Simulation summary

LaCu2SnSb, (110) film, about 9 Å thick ({100} on the underlying tetragonal axes), with Ag for the outermost Cu by optPBE-vdW (remark: doubtful) -> density of states within about 0.2 eV of the Fermi level 0.434 states/eV per atom
HfTi4C5 (I4/m), (110) surface, 9.8 Å film by DFT (PBEsol) -> surface energy 2.85 J/m2
Y3AlN (Pm-3m) by DFT (PBEsol) -> density of states within about 0.4 eV of the Fermi level 0.379 states/eV per atom
BeAl2SiN4 (I-42m), Zn_Al center, substituted fraction x = 1/16 by SevenNet-0 (machine-learned potential) -> substitution energy 3.51 eV
LiNbO3-type ZnSnO3 (R3c), Nb substituting for Sn, 25% Nb by DFT (r2SCAN) (remark: doubtful: the cells may be in different spin or electronic states, so their differences needn't come from the stated change) -> mean distance from the doped site to its 6 nearest neighbours 2.047 Å
FeSb2 (Pnnm), (001) surface, 6.2 Å film by DFT (PBEsol) (remark: doubtful) -> surface energy 1.29 J/m2
Mo5Se9Te (Cm), sheet, 1 layer by r2SCAN+D3(BJ) (remark: doubtful) -> ionization potential 5.57 eV
RhPt (P4/nmm), (101) surface, 10.2 Å slab by hybrid DFT (HSE06) -> work function 5.03 eV
IrRhNi2Al4 (R-3m), (11-20) surface, 10.4 Å slab by hybrid DFT (HSE06) -> density of states within about 0.2 eV of the Fermi level 0.278 states/eV per atom
K2SCl4Br2 (I4/m) by DFT (PBEsol) -> hole mass (harmonic mean over directions) 1.379 m_e, shear modulus (Hill average) 6.65 GPa, Young's modulus (Hill average) 17.44 GPa, elastic constant C11 26.89 GPa, elastic constant C12 7.16 GPa
Ti6IrBi (Pm-3), Ni_Ir center, substituted fraction x = 1/4 by hybrid DFT (HSE06) -> density of states within about 0.4 eV of the Fermi level 0.622 states/eV per atom
TaS2H (R3m), two-dimensional crystal, 2-layer by rev-vdW-DF2 -> calculated smallest direct gap 2.196 eV
ordered ZrPtGa0.5Al0.5 (P-6m2), Hg_Ga center, substituted fraction x = 1/6 by r2SCAN+rVV10+SOC (remark: doubtful: it includes the strain energy of another functional's geometry) -> substitution energy 1.01 eV
Cd3Zn2Se2Te3 (Imm2), (100) surface, 4.3 Å film by HSE12s (remark: doubtful: it includes the strain energy of another functional's geometry) -> surface energy 0.21 J/m2
LaUW2B8 (Amm2) by DFT (r2SCAN) (remark: doubtful) -> energy of mixing from UWB4 and LaWB4 in the Cmmm structure 22.76 meV/atom
NbRu2Ni (P4/mmm), Zr_Nb center, substituted fraction x = 1/8 by DFT (r2SCAN) -> density of states within about 0.4 eV of the Fermi level 0.800 states/eV per atom
scheelite-type ZrSiO4, C_O center, substituted fraction x = 1/16 by AM05 -> net spin moment of the cell 2 μB, largest spin moment on one atom 1.083 μB
LaRhGe (C2/m), (110) surface, 8.2 Å slab by DFT-LDA (remark: doubtful: it includes the strain energy of another functional's geometry) -> surface energy 1.56 J/m2
RhAgTe4 (P2/m), (100) surface, 15.4 Å slab by MVS (remark: doubtful) -> work function 5.39 eV
AgIn (P2_1/m), (100) surface, 6.5 Å slab by DFT (r2SCAN) (remark: doubtful) -> density of states within about 0.2 eV of the Fermi level 0.514 states/eV per atom
IrCo (I4_1/amd) by DFT (PBEsol) -> longitudinal speed of sound in a polycrystal 5.722 km/s, transverse speed of sound in a polycrystal 3.299 km/s, elastic Debye temperature 474.6 K
VSnO2 (R-3m) by DFT (PBEsol) -> formation energy -1.69 eV/atom
Ba2Pd5B4 (C2/m), S_B center (9-fold site), substituted fraction x = 1/12 by r2SCAN+SOC -> density of states within about 0.4 eV of the Fermi level 0.276 states/eV per atom
ordered ZrMoSi0.5Ge0.5 (P2_1/m) by MACE-MPA-0 (machine-learned potential) -> shear modulus (Hill average) 99.50 GPa, Young's modulus (Hill average) 252.6 GPa, highest zone-centre vibration of the computed cell 356.6 cm⁻¹, energy of mixing from ZrMoSi and ZrMoGe in the Pnma structure -3.188 meV/atom, Poisson's ratio (Hill average) 0.269, longitudinal speed of sound in a polycrystal 6.439 km/s